Computed values

Formula  Symmetry  Method  Number of electrons in occupied 3d states per Ti atom  Centroid of the occupied Ti 3d PDOS (E$_{F}$ = 0) [eV]  Number of electrons in occupied 4d states per Pd atom  Centroid of the occupied Pd 4d PDOS (E$_{F}$ = 0) [eV]  Number of electrons in occupied 5d states per Au atom  Centroid of the occupied Au 5d PDOS (E$_{F}$ = 0) [eV]
orthorhombic TiPd$_{5}$Au$_{6}$  Cmmm  DFT (r2SCAN)  2.7  -2.74  9.4  -2.46  9.7  -4.60